Calculated properties

formula & symmetry & theory & result \\
\hline
Na2Lu2B2TeO10 & P21/c & DFT-HSE06 & lattice thermal conductivity in its best direction at 300 K by the Boltzmann equation in HSE06 4.21 W/(m K) \\
Cu2CdSiTe3S & Cm & DFT-r2SCAN & bulk modulus 59 GPa \\
Rh2TaGa (112) surface & I4/mmm & DFT-r2SCAN & surface energy 1.9 J/m2 \\
BiRuTe & P21/c & DFT-r2SCAN & electronic permittivity 24.97 \\